DFT results

trigonal Al8Cu2MoW (P312, No. 149), neutral V_Cu defect (next to 9 Al and 3 Mo), 36-atom cell by r2SCAN => average outward breathing displacement of the defect's nearest neighbours 0.002 Å, maximum change in position of a host atom 0.108 Å
tetragonal Cd4Se3Te (P-4m2, No. 115), neutral V_Te defect, 32-atom cell by HSE06 => average outward breathing displacement of the defect's nearest neighbours -0.355 Å, maximum change in position of a host atom 0.936 Å
orthorhombic Sn5Ge2Si3 (Imm2, No. 44), neutral V_Ge defect (site 2 of 2), 30-atom cell by r2SCAN => average outward breathing displacement of the defect's nearest neighbours -0.293 Å, maximum change in position of a host atom 0.356 Å
trigonal Ga8TeSe6S (P3m1, No. 156), neutral V_Ga defect (site 3 of 8), 48-atom cell by r²SCAN+D3(BJ) => average outward breathing displacement of the defect's nearest neighbours -0.340 Å, maximum change in position of a host atom 1.478 Å
tetragonal Ga8NiMg2 (P4/mmm, No. 123), neutral V_Ga defect (site 1 of 3), 33-atom cell by r2SCAN => average outward breathing displacement of the defect's nearest neighbours -0.153 Å, maximum change in position of a host atom 0.942 Å
trigonal ZrHf4S6Se4 (P3m1, No. 156), neutral V_Se defect (site 4 of 4), 45-atom cell by r²SCAN+D3(BJ) => average outward breathing displacement of the defect's nearest neighbours 0.333 Å, maximum change in position of a host atom 0.355 Å
orthorhombic Rb2As3 (Fmmm, No. 69), neutral V_As defect (site 2 of 2), 30-atom cell by r2SCAN => average outward breathing displacement of the defect's nearest neighbours -0.902 Å, maximum change in position of a host atom 1.464 Å
InGa3P2As2 (Pmm2), neutral As vacancy (next to 4 Ga), 32-atom cell by r2SCAN => average outward breathing displacement of the defect's nearest neighbours -0.186 Å, maximum change in position of a host atom 0.500 Å
CoCu2Al4 (R-3m), neutral Co-on-Cu antisite, 28-atom cell by PBEsol => average outward breathing displacement of the defect's nearest neighbours -0.030 Å, maximum change in position of a host atom 0.064 Å
La3Y3ScSe8 (R-3m), neutral Se vacancy (5-fold site), 30-atom cell by r2SCAN => average outward breathing displacement of the defect's nearest neighbours -0.018 Å, maximum change in position of a host atom 0.072 Å
rhombohedral Zn7S6Se (R3m, No. 160), neutral V_S defect (site 6 of 6), 42-atom cell by r2SCAN => average outward breathing displacement of the defect's nearest neighbours -0.256 Å, maximum change in position of a host atom 0.521 Å
monoclinic Al2Ga3P2As3 (Cm, No. 8), neutral V_P defect (site 2 of 2), 30-atom cell by r2SCAN => average outward breathing displacement of the defect's nearest neighbours -0.149 Å, maximum change in position of a host atom 0.569 Å
monoclinic Al7Cu2Y2La (C2/m, No. 12), neutral La_Y defect, 36-atom cell by r2SCAN => average outward breathing displacement of the defect's nearest neighbours 0.024 Å, maximum change in position of a host atom 0.035 Å
Cd2ZnS3 (Pmn21), neutral Cd vacancy (site 2 of 2), 24-atom cell by r2SCAN => average outward breathing displacement of the defect's nearest neighbours -0.047 Å, maximum change in position of a host atom 0.125 Å
orthorhombic NiPt2Co (Pmm2, No. 25), neutral V_Pt defect (next to 4 Co, 2 Ni and 6 Pt), 32-atom cell by r2SCAN => average outward breathing displacement of the defect's nearest neighbours -0.056 Å, maximum change in position of a host atom 0.130 Å
monoclinic Pb4GeTe5 (C2/m, No. 12), neutral V_Pb defect (site 2 of 2), 30-atom cell by r2SCAN => average outward breathing displacement of the defect's nearest neighbours -0.011 Å, maximum change in position of a host atom 0.341 Å